BaCu2Ga5 in Immm, (010) surface, 17.7 Å film
functional: r2SCAN+SOC
remark: doubtful: it includes the strain energy of another functional's geometry
E_surf: 0.92 J m⁻²

(110)-oriented Ga2CuAsSe2 surface in Cmc21, film thickness 11.9 Å
functional: PBEsol+D3(BJ)
remark: doubtful: it includes the strain energy of another functional's geometry
E_surf: 0.72 J m⁻²

(110)-oriented ZnCuRhHf surface in F-43m, film thickness 8.7 Å
functional: DFT-r2SCAN
E_surf: 1.63 J m⁻²

CoCrO4 in Cmcm, (110) surface, 13.4 Å film
functional: DFT-HSE06
E_surf: 1.54 J m⁻²

CaMgCu in P-62m, (10-10) surface, 19.5 Å film
functional: DFT-r2SCAN
E_surf: 0.83 J m⁻²

(10-10)-oriented IrZrAs surface in P-62m, film thickness 17.0 Å
functional: DFT-HSE06
remark: doubtful: it includes the strain energy of another functional's geometry
E_surf: 1.84 J m⁻²

(100)-oriented Ni6RhW surface in I4/mmm, film thickness 3.6 Å
functional: DFT-r2SCAN
remark: doubtful: it includes the strain energy of another functional's geometry
E_surf: 2.52 J m⁻²

(010)-oriented HgK2Te2 surface in C2/m, film thickness 7.0 Å
functional: SG4
remark: doubtful: it includes the strain energy of another functional's geometry
E_surf: 0.09 J m⁻²

(100)-oriented ZnLiFrPo2 surface in I-4m2, film thickness 6.8 Å
functional: DFT-HSE06
E_surf: 0.29 J m⁻²

(100)-oriented NbTiCN surface in C2/m, film thickness 8.7 Å
functional: DFT-HSE06
remark: doubtful: it includes the strain energy of another functional's geometry
E_surf: 1.52 J m⁻²

(110)-oriented Ga4AgCa surface in C2/m, film thickness 5.1 Å
functional: DFT (LDA)
remark: doubtful: it includes the strain energy of another functional's geometry
E_surf: 0.84 J m⁻²

(101)-oriented Zr5Te4 surface in I4/m, film thickness 3.6 Å
functional: DFT-PBEsol
E_surf: 1.22 J m⁻²

(11-20)-oriented Ga4InN2As3 surface in R3m, film thickness 5.6 Å
functional: SevenNet-0 (machine-learned potential)
remark: doubtful: the cell's symmetry or starting geometry may have kept it from a lower structure
E_surf: 0.20 J m⁻²

(100)-oriented TaYO4 surface in Pmn21, film thickness 5.3 Å
functional: DFT-HSE06
E_surf: 1.05 J m⁻²

(110)-oriented Al5Ni3Pt2 surface in P2/m, film thickness 8.2 Å
functional: DFT-r2SCAN
E_surf: 1.95 J m⁻²

Ni3B in Cmcm, (100) surface, 4.1 Å film
functional: DFT-HSE06
remark: doubtful: it includes the strain energy of another functional's geometry
E_surf: 2.63 J m⁻²